Q: What does ωB97M-V//ωB97X-D3(BJ) give for gaseous WF5(NHMe2) (name: (dimethylamine)pentafluorotungsten) (remark: not checked against measurements)?
A: The AIE is 7.99 eV.

Task: estimate the r2SCAN-D4//ωB97X-D3(BJ) result for gaseous GaI (name: gallium monoiodide) (remark: not checked against measurements; the ion may have a lower form).
Answer: AIE 9.05 eV

Q: What does ωB97M-V//ωB97X-D3(BJ) give for gaseous TiBr3 (name: titanium tribromide) (remark: not checked against measurements; unsure, as CCSD(T) disagrees)?
A: The AIE is 8.94 eV.

Task: estimate the CCSD(T)//ωB97X-D3(BJ) result for gaseous IrOI2 (name: diiodooxoiridium) (remark: not checked against measurements; a ground state's spin is unsure).
Answer: AIE 8.65 eV

Q: What does CCSD(T)//ωB97X-D3(BJ) give for gaseous AlH2(NEtMe) (name: (ethylmethylamido)dihydridoaluminium) (remark: not checked against measurements)?
A: The AIE is 8.12 eV.

Task: estimate the r2SCAN-D4//ωB97X-D3(BJ) result for gaseous CuCp(NMe3) (name: (cyclopentadienyl)(trimethylamine)copper) (remark: not checked against measurements).
Answer: AIE 6.41 eV

Task: estimate the ωB97M-V//ωB97X-D3(BJ) result for gaseous ZnEt(iBu) (name: ethyl(isobutyl)zinc) (remark: not checked against measurements).
Answer: AIE 8.08 eV

Q: What does ωB97M-V//ωB97X-D3(BJ) give for gaseous IrCl2Br2 (name: dibromodichloroiridium) (remark: not checked against measurements; a ground state's spin is unsure)?
A: The AIE is 9.17 eV and the electron affinity E(optimized neutral) − E(optimized anion) is 4.68 eV.

Q: What does ωB97M-V//ωB97X-D3(BJ) give for gaseous MoO2Cl(SMe2) (name: chloro(dimethyl sulfide)dioxomolybdenum) (remark: not checked against measurements)?
A: The AIE is 7.39 eV.

Task: estimate the ωB97M-V//ωB97X-D3(BJ) result for gaseous SeMe(CF3) (name: methyl(trifluoromethyl)selenium) (remark: not checked against measurements).
Answer: AIE 9.22 eV, adiabatic electron affinity (anion is a weakly bound complex of fragments) 0.20 eV and vertical electron detachment energy of the weakly bound anionic fragment complex 3.16 eV

Task: estimate the B2GP-PLYP-D3(BJ)//ωB97X-D3(BJ) result for gaseous CoCp(N2) (name: (cyclopentadienyl)(dinitrogen)cobalt) (remark: not checked against measurements).
Answer: AIE 7.35 eV and electron affinity E(optimized neutral) − E(optimized anion) 0.07 eV

Task: estimate the B2GP-PLYP-D3(BJ)//ωB97X-D3(BJ) result for gaseous NH2I (name: iodoamine) (remark: not checked against measurements).
Answer: AIE 8.87 eV, EA_v 0.06 eV, adiabatic electron affinity (anion is a weakly bound complex of fragments) 1.51 eV and vertical electron detachment energy of the weakly bound anionic fragment complex 3.29 eV

Q: What does r2SCAN-D4//ωB97X-D3(BJ) give for gaseous SF5Cl (name: chloropentafluorosulfur)?
A: The AIE is 11.73 eV.

Task: estimate the CCSD(T)//ωB97X-D3(BJ) result for gaseous SiBrI3 (name: bromotriiodosilane) (remark: not checked against measurements).
Answer: adiabatic ionization energy (rearranged cation) 9.25 eV, EA_v 0.63 eV, electron affinity E(optimized neutral) − E(optimized anion) 1.66 eV and first VDE of the corresponding monoanion 2.60 eV

Task: estimate the ωB97M-V//ωB97X-D3(BJ) result for gaseous CH3SS (remark: not checked against measurements).
Answer: AIE 8.59 eV

Q: What does ωB97M-V//ωB97X-D3(BJ) give for gaseous Ti(OMe)3(OH2) (name: aquatrimethoxotitanium) (remark: not checked against measurements)?
A: The AIE is 5.44 eV.

Q: What does r2SCAN-D4//ωB97X-D3(BJ) give for gaseous GeBrI (name: bromoiodogermylene) (remark: not checked against measurements)?
A: The AIE is 9.12 eV and the electron affinity E(optimized neutral) − E(optimized anion) is 1.82 eV.

Task: estimate the ωB97M-V//ωB97X-D3(BJ) result for gaseous WOF3(OMe2) (name: (dimethyl ether)trifluorooxotungsten) (remark: not checked against measurements).
Answer: AIE 7.47 eV

Task: estimate the CCSD(T)//ωB97X-D3(BJ) result for gaseous IrF3(NH2) (name: amidotrifluoroiridium) (remark: not checked against measurements; a ground state's spin is unsure).
Answer: AIE 10.28 eV

Task: estimate the ωB97M-V//ωB97X-D3(BJ) result for gaseous SbO2 (name: antimony dioxide) (remark: not checked against measurements; a ground state's spin is unsure).
Answer: AIE 10.04 eV

Task: estimate the ωB97M-V//ωB97X-D3(BJ) result for gaseous TiCl2(SMe) (name: dichloro(methanethiolato)titanium) (remark: not checked against measurements).
Answer: adiabatic ionization energy (rearranged cation) 8.32 eV

Q: What does CCSD(T)//ωB97X-D3(BJ) give for gaseous MnO (name: manganese monoxide) (remark: not checked against measurements)?
A: The AIE is 8.66 eV.

Task: estimate the ωB97M-V//ωB97X-D3(BJ) result for gaseous Co(NH3) (name: amminecobalt) (remark: not checked against measurements; a ground state's spin is unsure; an electronic state is unsure).
Answer: AIE 5.82 eV

Task: estimate the r2SCAN-D4//ωB97X-D3(BJ) result for gaseous (CH2SiH2)3 (name: 1,3,5-trisilacyclohexane).
Answer: AIE 9.07 eV